{"formula": "SrZn₂P₂(10-11)/MnF₂(100) stack", "xc": "r²SCAN+rVV10 with HSE06 band edges", "VBO (SrZn₂P₂ − MnF₂) [eV]": 2.72, "CBO (SrZn₂P₂ − MnF₂) [eV]": -0.651}
{"formula": "Ge-doped Al at 400 K", "xc": "r²SCAN", "ΔG_seg (bulk → GB) [eV]": -0.369, "segregation energy at the most favourable site [eV]": -0.427, "solute-induced volume change ΔV per solute atom [Å³]": 1.99}
{"formula": "Ag3Al on amorphous HfSiO4", "xc": "r²SCAN with HSE06 band edges", "remark": "a learned potential made the glass; doubtful", "φ_Bp [eV]": 4.66}
{"formula": "SiB₃(010)/LiAlGe(110) stack", "xc": "r²SCAN+rVV10 with HSE06 band edges", "VBO (SiB₃ − LiAlGe) [eV]": -0.757, "CBO (SiB₃ − LiAlGe) [eV]": 1.11}
{"formula": "Nb₅Si₃(110)/ZnO₂H₂(001) stack, coincidence cell 2", "xc": "r²SCAN+rVV10", "d_min (film–substrate) [Å]": 2.15, "interfacial dipole [eV]": 0.179}
{"formula": "Ta(110)/ZrGeO₄(001) stack, coincidence cell 2", "xc": "r²SCAN+rVV10", "remark": "this method failed a lab check: work of separation", "interfacial work of separation [J m-2]": 3.07}
{"formula": "β-K2SO4-type Cs₂SeO₄", "measured": "density = 4.4528 g/cm³ (293 K)", "xc": "r²SCAN+rVV10", "ρ [g/cm3]": 4.60, "energy relative to competing phases [meV per atom]": -183, "cohesive energy [eV per atom]": 3.86}
{"formula": "Ru(0001)/TiO2-terminated SrTiO₃(001) (cubic perovskite type)", "xc": "r²SCAN+rVV10", "film–substrate separation [Å]": 2.04}
{"formula": "AgTcO₄(001)/Si(100) stack", "xc": "r²SCAN+rVV10", "interfacial work of separation [J m-2]": 2.57, "d_min (film–substrate) [Å]": 1.62, "interfacial dipole [eV]": 0.743}
{"formula": "Li(100)/CoPt(100) stack, coincidence cell 4", "xc": "r²SCAN+rVV10", "interfacial work of separation [J m-2]": 3.30, "d_min (film–substrate) [Å]": 2.49, "contact potential difference (CPD) [eV]": -1.65}
{"formula": "In₀.₄₃₇₅Ga₀.₅₆₂₅Sb/AlSb on a (001) In₀.₅₆₂₅Al₀.₄₃₇₅Sb substrate", "xc": "HSE06+SOC", "CBO (AlSb − In₀.₄₃₇₅Ga₀.₅₆₂₅Sb) [eV]": 0.659, "VBO (In₀.₄₃₇₅Ga₀.₅₆₂₅Sb − AlSb) [eV]": 0.381, "calculated energy gap of In₀.₄₃₇₅Ga₀.₅₆₂₅Sb [eV]": 0.0959, "calculated energy gap of AlSb [eV]": 1.14}
{"formula": "Sn(100)/1L WSSe (S side down)", "xc": "r²SCAN+rVV10", "ideal work of separation (unrelaxed) [J m-2]": 0.380, "vertical separation d_z at the interface [Å]": 3.40, "contact work function [eV]": 4.21, "change in E_vac after adding the 2D layer [eV]": -0.434}
{"formula": "ThO₂(110)/BaSiN₂(010) stack", "xc": "r²SCAN+rVV10 with HSE06 band edges", "VBO (ThO₂ − BaSiN₂) [eV]": -2.66, "CBO (ThO₂ − BaSiN₂) [eV]": -0.770}
{"formula": "Ni₂In₃(01-11)/tetragonal BaTiO₃(100) stack", "xc": "r²SCAN+rVV10", "remark": "this method failed a lab check: work of separation", "interfacial work of separation [J m-2]": 1.07}
{"formula": "Ag(001)/BeAl₂O₄(100) (olivine type)", "xc": "r²SCAN+rVV10", "film–substrate separation [Å]": 2.02}
{"formula": "Au(001) on Ga2O3(0001) (corundum structure)", "xc": "r²SCAN+rVV10", "remark": "this method failed a lab check: a work of adhesion's change between two substrates", "interfacial work of separation [J m-2]": 1.02, "work of adhesion (capped at twice the metal surface energy) [J m-2]": 1.02, "contact angle θ [°]": 105}
{"formula": "InSe/MoTe₂ bilayer", "xc": "r²SCAN+rVV10 with HSE06 band edges", "CBO (InSe − MoTe₂) [eV]": -0.291}
{"formula": "C2/c BiO2(100) on Pnma SrCaGe(001)", "xc": "r²SCAN+rVV10 with HSE06 band edges", "VBO (BiO₂ − SrCaGe) [eV]": -2.10, "CBO (BiO₂ − SrCaGe) [eV]": -0.650}
{"formula": "Cu(111)/ZnGeP₂(110) stack", "xc": "r²SCAN+rVV10", "d_min (film–substrate) [Å]": 2.25, "interfacial dipole [eV]": 0.101}
{"formula": "InAs₀.₅P₀.₅/In₀.₀₆₂₅Al₀.₃₁₂₅Ga₀.₆₂₅As on a (001) InP substrate", "xc": "HSE06+SOC", "CBO (In₀.₀₆₂₅Al₀.₃₁₂₅Ga₀.₆₂₅As − InAs₀.₅P₀.₅) [eV]": 0.385, "VBO (InAs₀.₅P₀.₅ − In₀.₀₆₂₅Al₀.₃₁₂₅Ga₀.₆₂₅As) [eV]": -0.112, "calculated energy gap of InAs₀.₅P₀.₅ [eV]": 0.834, "calculated energy gap of In₀.₀₆₂₅Al₀.₃₁₂₅Ga₀.₆₂₅As [eV]": 1.11}
{"formula": "two-layer Ni₂BiTe₂ slab", "xc": "r²SCAN+rVV10", "out-of-plane interlayer stiffness [GPa/nm]": 56.2, "interlayer sliding stiffness [GPa/nm]": 26.4, "vertical distance between the layers' facing surface atoms [Å]": 2.97}
{"formula": "InOBr/Cu₂WS₄ bilayer", "xc": "r²SCAN+rVV10", "E_bind [meV/Å²]": 9.68, "interfacial distance [Å]": 3.32, "interfacial dipole [eV]": -0.0247}
{"formula": "Mo₃B₂(100)/YScO₃(001) stack", "xc": "r²SCAN+rVV10", "remark": "this method failed a lab check: work of separation", "interfacial work of separation [J m-2]": 2.38}
{"formula": "MgAl₂C₂(0001)/CaSe(100) stack", "xc": "r²SCAN+rVV10", "interfacial work of separation [J m-2]": 0.631, "d_min (film–substrate) [Å]": 2.68, "interfacial dipole [eV]": 0.499}
{"formula": "Sb-doped Cu at 500 K", "xc": "r²SCAN", "ΔG_seg (bulk → GB) [eV]": -0.728, "segregation energy at the most favourable site [eV]": -1.09, "solute-induced volume change ΔV per solute atom [Å³]": 11.6}
{"formula": "TiNiSn(100)/MgSe(100) stack", "xc": "r²SCAN+rVV10", "interfacial work of separation [J m-2]": 1.17, "d_min (film–substrate) [Å]": 2.45, "interfacial dipole [eV]": 0.813}
{"formula": "AgCuS(100)/Cu₂CdSiSe₄(010) stack", "xc": "r²SCAN+rVV10", "interfacial work of separation [J m-2]": 0.468, "d_min (film–substrate) [Å]": 2.29, "interfacial dipole [eV]": 0.414}
{"formula": "BaTiF₆(11-20)/RuAl₂(111) stack", "xc": "r²SCAN+rVV10", "interfacial work of separation [J m-2]": 0.664, "d_min (film–substrate) [Å]": 1.80, "interfacial dipole [eV]": 0.0604}
{"formula": "full-Heusler Fe₂TiSi", "xc": "r²SCAN", "lattice mismatch strain on InP(001) (best symmetry-preserving match) [%]": 4.6, "minimum coincidence cell area A_min on InP(001) for misfit up to 2% [Å²]": 140, "misfit strain ε on the InP(001) substrate (optimal simple match with symmetry preserved) [%]": 4.64, "ε_misfit on InP(001) (best simple lattice match) [%]": 4.6}
{"formula": "P63/mmc Er(10-11) on P-6m2 WC(10-11), fit 4", "xc": "r²SCAN+rVV10", "interfacial work of separation [J m-2]": 3.47, "d_min (film–substrate) [Å]": 2.46, "contact potential difference (CPD) [eV]": -0.848}
{"formula": "Pm-3m ScPt3(110) on Pnma GdScO3(001)", "xc": "r²SCAN+rVV10", "d_min (film–substrate) [Å]": 1.96, "interfacial dipole [eV]": -0.312}
{"formula": "Sr3Au on amorphous ZrO2", "xc": "r²SCAN", "remark": "a learned potential made the glass; this method failed a lab check: effective work function on HfO₂", "metal gate effective work function [eV]": 3.49}